1. ThIrAl intermetallic (P-62m), (10-10) surface plane, 6.2 Å film: DFT-PBEsol calculated E_gap 0.00 eV
2. cadmium magnesium zinc sulfide Cd2MgZn3S6 (Pm): DFT-HSE06 calculated E_gap 2.87 eV
3. B1 yttrium monoantimonide: HISS calculated E_gap 0.00 eV
4. magnesium mercury zinc selenide MgHgZn2Se4 (I-42m): DFT-HSE06 calculated E_gap 1.93 eV
5. Fe4Pd3Pt2 (Imm2): DFT-HSE06 calculated E_gap 0.00 eV
6. potassium sodium niobium oxide K2NaNbO4 (I-4), (100) surface plane, 5.7 Å film: DFT-PBEsol calculated E_gap 3.79 eV
7. hafnium zirconium sulfide HfZr2S6 (P-31m): HSE06+D3(BJ) calculated E_gap 1.71 eV
8. KNbO3 (R-3), (10-11) surface, 9.1 Å film: DFT-HSE06 calculated E_gap 5.52 eV
9. ZrNb2WN4 (P3m1), (11-20) surface, 4.5 Å film: DFT-HSE06 calculated E_gap 0.00 eV
10. NbRh2Al intermetallic, (110)-oriented film, about 8 Å thick, with Sn for the outermost Al: DFT-HSE06 calculated E_gap 0.00 eV
11. Ac4Cu4O4SeS3 (I4mm): DFT-r2SCAN calculated E_gap 1.96 eV
12. PdAu intermetallic (Pmma): r²SCAN+SOC calculated E_gap 0.00 eV
13. Ta2Fe3Ga intermetallic (P63/mmc): HSEsol calculated E_gap 0.00 eV
14. MnSr2O3Cl (P4/nmm): DFT (LDA) calculated E_gap 0.00 eV
15. HfCuSiAs (P4/nmm), (100) surface, 5.4 Å film: DFT-PBEsol calculated E_gap 0.00 eV
16. BaScAu intermetallic (P4/nmm), (100) surface plane, 9.6 Å film: DFT-r2SCAN calculated E_gap 0.00 eV
17. Sc3IrRhCu intermetallic (C2/m): DFT-PBEsol calculated E_gap 0.00 eV
18. Ba3FeTaNbO9 (P3m1): DFT-HSE06 (remark: doubtful) calculated E_gap 1.87 eV
19. CdZn4Mg3S2Se2Te4 (P1): DFT-PBEsol calculated E_gap 1.52 eV
20. hafnium titanium nitride Hf2TiN3 (P21/m), (100) surface plane, 16.2 Å film: DFT-HSE06 calculated E_gap 0.00 eV
21. Pd8Ga2Ge (Immm): r²SCAN+SOC calculated E_gap 0.00 eV
22. cesium thallium niobium telluride CsTl2NbTe4 (I-42m), (100) surface plane, 8.2 Å film: HISS calculated E_gap 2.31 eV
23. ScAg8Zn2 intermetallic (C2/m), (110) surface plane, 7.9 Å film: DFT-PBEsol calculated E_gap 0.00 eV
24. Ti5In6 intermetallic (Immm), (001) surface plane, 13.2 Å film: DFT-HSE06 calculated E_gap 0.00 eV
25. Cu2GeS2Te (Imm2), (100) surface plane, 3.9 Å film: DFT-HSE06 calculated E_gap 1.40 eV
26. BiBr3 (P21/c), sheet, 2 layers: PBE0@PBE calculated E_gap 4.36 eV
27. VCo3Ga2 intermetallic (P4/mmm), (110) surface plane, 7.6 Å film: HSE12s calculated E_gap 0.00 eV
28. CuI2Br (P21/m): DFT-r2SCAN calculated E_gap 0.64 eV
29. magnesium cadmium zinc selenide MgCdZnSe3 (Imm2), (010) surface plane, 6.2 Å film: HISS calculated E_gap 3.13 eV
30. lead zinc telluride PbZnTe2 (P3m1), two-dimensional (2D) nanosheet, 1 layer: r²SCAN+D3(BJ) calculated E_gap 1.71 eV
31. Ti3Nb2C2N3 (I4/mmm), (110) surface, 8.6 Å film: HSE12s calculated E_gap 0.00 eV
32. Ni7In3 (C2/m), (100) surface, 19.5 Å film: DFT-HSE06 calculated E_gap 0.00 eV